Simulation summary

gas-phase reaction Bi(OEt)3 → BiH(OEt)2 + MeCHO by r²SCAN-D4//PBE0-D3(BJ) (remark: not checked against measurements) -> reaction enthalpy at 298 K 108.1 kJ/mol
the gas-phase reaction SiBr3I → SiBr3 + I by ωB97M(2)//PBE0-D3(BJ) -> reaction enthalpy at 298 K 290.9 kJ/mol
gas-phase reaction AlBr3 → AlBr2 + Br by r²SCAN-D4//PBE0-D3(BJ) (remark: not checked against measurements) -> reaction enthalpy at 298 K 399.0 kJ/mol
gas-phase ligand exchange between MoOCl4 and SiH3N(CH3)2 to form MoO(N(CH3)2)Cl3 and SiH3Cl by r²SCAN-D4//ωB97X-D3(BJ) (remark: not checked against measurements) -> enthalpy of reaction at 298 K -78.9 kJ/mol
gas-phase reaction WOI3 → WOI2 + I by optB88-vdW//PBE0-D3(BJ) (remark: not checked against measurements) -> reaction enthalpy at 298 K 258.8 kJ/mol
gas-phase reaction cyclo[CH2CH2CH2CH2CH2] → cyclo[CH2CH2CH2CH2CH] + H by ωB97M-V//PBE0-D3(BJ) -> reaction enthalpy at 298 K 399.3 kJ/mol
gas-phase protolysis WH2Cp2 + HI → WHCp2I + H2 by PW6B95-D3(BJ)//ωB97X-D3(BJ) (remark: the same calculation in ωB97M-V missed its lab check on transition metals' reaction enthalpies) -> enthalpy of reaction at 298 K -81.7 kJ/mol
gas-phase reaction SiCl2I2 → SiCl2I + I by optB88-vdW//PBE0-D3(BJ) -> reaction enthalpy at 298 K 266.7 kJ/mol
gas-phase reaction Fe(iPr-amd)3 + H2O → Fe(OH)(iPr-amd)2 + HiPr-amd, iPr-amd: N,N'-diisopropylacetamidinato by ωB97M(2)//PBE0-D3(BJ) (remark: not checked against measurements; a ground state's spin is unsure) -> reaction enthalpy at 298 K 19.3 kJ/mol
gas-phase protolysis Pt(MeCp)(CH3)3 + HCl → Pt(MeCp)(CH3)2Cl + CH4 by PW6B95-D3(BJ)//ωB97X-D3(BJ) (remark: the same calculation in ωB97M-V missed its lab check on transition metals' reaction enthalpies) -> enthalpy of reaction at 298 K -81.3 kJ/mol
gas-phase reaction Se(OiPr)2 + H2O → Se(OH)(OiPr) + iPrOH by CCSD(T)//PBE0-D3(BJ) (remark: not checked against measurements) -> reaction enthalpy at 298 K 21.8 kJ/mol
the gas-phase reaction SiH3CH2CHCH2 → CH2CHCH2 + SiH3 by rev-vdW-DF2//PBE0-D3(BJ) -> reaction enthalpy at 298 K 278.7 kJ/mol